Simulation summary

According to rev-vdW-DF2, Hf2Zr2NbS10 (P3m1) (at 1.5 GPa) has a density of states within about 0.4 eV of the Fermi level of 0.216 states/eV per atom.
At the r2SCAN level, stannite Cu₂ZnSiTe₄ (+3% biaxial strain in the (110) plane) (remark: doubtful: the gap is so narrow that the bands may be crossed or inverted) shows a calculated smallest direct gap of 0.290 eV. When unstrained Cu2ZnSiTe4 (tetragonal, I-42m) is measured, the band gap is 1.47 eV.
At the PBEsol level, ZrTiNi₂Ge₄ (P4mm) shows a density of states within about 0.2 eV of the Fermi level of 0.687 states/eV per atom.
According to r2SCAN, Zr₈W (I4/mmm) (+1% biaxial strain in the (001) plane) has a density of states within about 0.2 eV of the Fermi level of 1.497 states/eV per atom, an energy relative to the unstrained cell of 1.279 meV/atom and a mean in-plane stress, positive in tension of 1.056 GPa.
At the PET-OMat-S (machine-learned potential) level, RhCuAl₃ (I4mm) shows an elastic constant C11 of 129.5 GPa, an elastic constant C12 of 148.9 GPa, an elastic constant C13 of 101.1 GPa, an elastic constant C33 of 221.2 GPa and an elastic constant C44 of 74.30 GPa.
According to GLLB-SC, hexagonal GeO₂ has a mean electron mass of 0.47 m_e.
According to MACE-MPA-0 (machine-learned potential), Pb₂HgS₃ (Immm) has a volume of 25 Å³/atom.
At the r2SCAN level, delafossite AgAlO2 (R-3m) (-0.75% uniaxial strain along [11-20]) shows a mean electron mass of 0.52 m_e.
At the PBEsol level, CsAgC2 (P42/mmc) shows an onset of strong absorption (10 per μm) of 2.892 eV, a reflectance at 589 nm of 13.21 %, a refractive index at 589 nm of 2.142, an extinction coefficient at 589 nm of 0.000, a refractive index at 193 nm of 1.710 and an extinction coefficient at 193 nm of 0.613.
At the PBEsol level, MnFe₅CoNi (Immm) (-1.5% biaxial strain in the (001) plane) shows a volume of 11 Å³/atom.
At the SOGGA level, IrPtRh₄Ni₂Al₈ (Imm2) shows a calculated band gap of 0.0 eV.
At the PBEsol level, rhombohedral UCaO₄ shows a hole mass (harmonic mean over directions) of 1.692 m_e.